First-principles data

We ran optB86b-vdW on WSSe (S-W-Se upward) atop WSSe (Se-W-S upward), AbA AbA stacked (compressive normal stress of 4 GPa across the layers, letters run bottom to top, capital letters denote anions) (remark: not checked against measurements; sensitive to the choice of valence shells) and found that its total energy (enthalpy under pressure) referenced to AbA BcB stacking is 204.28 meV per unit cell and its vertical distance between the nearest atomic planes of adjacent layers is 3.275 angstrom.
We ran r2SCAN+rVV10 on the reaction C=C + HBr → C(Br)-CH of one molecule with one C=C bond in a-C:H network whose H atomic fraction is 36% (represented by C<sub>96</sub>H<sub>54</sub>) (3 typical bonds, averaged) (remark: barely checked against measurements; the glass is a bond-switching model; probably about 0.2 eV too low, to judge by coupled cluster on molecules; many such bonds gave no path) and found that its reaction barrier measured from the free molecule and the empty glass is 1.70 eV.
We ran DD-PBE0 on HSE06 geometries on the Cl<sub>C</sub>-B<sub>Si</sub> complex in 4H-silicon carbide (4H polytype, charge -1, spin 1/2, on the hexagonal site of C and the quasi-cubic site of Si, about C1 symmetry, nucleus: Si with 4 C at 1.88 to 1.89 Å, 2.68 Å from the atom with the most spin) and found that its spin density integrated over the atom's Voronoi cell is 0.058 electrons.
When a top Zr atom (originally bonded to 6 F; already out on the surface, 6.4 Å from its lattice site) carrying 3 NMe2 (the surface has 3 F fewer) on fluorinated monoclinic ZrO2(-111), with 18.0 F per nm² (in a rebuilt form of the surface, 1.33 nm² cell) is calculated with r2SCAN+rVV10 (remark: the surface has many rebuilt forms, and lower ones may exist; the surface is metastable, as it has a lower form), the atoms-in-molecules (AIM) Bader charge of Zr is 2.45 e, the Q<sub>Bader</sub>(ligands, total) is -1.55 e, the Zr atom outward displacement is 0.11 angstrom, the shortest bond length between the Zr atom and the surface is 2.31 angstrom and the number of remaining Zr–surface bonds is 3.
When an O atom (of a hydroxyl; neighbours Ga at 1.89 Å (which has 5 O); H at 0.963 Å; 0.96 Å from the defect) at interstitial H (charge -1; as a hydroxyl; nearest metals Ga at 2.4 Å, Zn at 2.7 Å, Ga at 2.8 Å, Ga at 3.0 Å and Ga at 3.0 Å) in a-Ga-Zn-O (cation ratio Ga:Zn = 2:1) is calculated with r²SCAN (remark: not checked against measurements; a learned potential made the glass; metals trap two of the electrons; without the cell's charged background, about 0.2 eV higher per unit of positive charge; with the core hole its sign may differ), the initial-state chemical shift of the O 1s binding energy from its mean in the defect-free film is -0.30 eV and the initial-state O 1s core-level shift (CLS) from the same atom's binding energy in the pristine structure is 0.14 eV.
When the gas-phase conversion of GeH(OH)<sub>3</sub> to Ge(OH)<sub>4</sub> via protonolysis by H<sub>2</sub>O with release of H<sub>2</sub> is calculated with ωB97M-V//ωB97X-D3(BJ), the Eckart κ(T) for the highest transition state at T = 100 °C is 4.6, the Eckart κ(T) for the highest transition state at T = 200 °C is 2.3, the Eckart κ(T) for the highest transition state at T = 300 °C is 1.7 and the Eckart κ(T) for the highest transition state at T = 400 °C is 1.5.
We ran PBEsol on r2SCAN geometries on Ag interstitial in a-ZrSiO<sub>4</sub> (E<sub>F</sub> = E<sub>g</sub>/2 above the VBM) (remark: not checked against measurements; a learned potential made the glass) and found that its stable charge state q is 1 e.
We ran r²SCAN on off-center Cl on the Al site in orthorhombic Al<sub>6</sub>Re (space group Cmcm) (Al(8f)) (remark: only metastable, as the same atoms are lower as a pair) and found that its defect relaxation volume (224-site supercell) is 6.7 Å^3, its distance from the point-defect atom to the closest rhenium atom is 2.44 angstrom and its Δr(Cl), displacement of the defect atom from the site centre is 0.71 angstrom.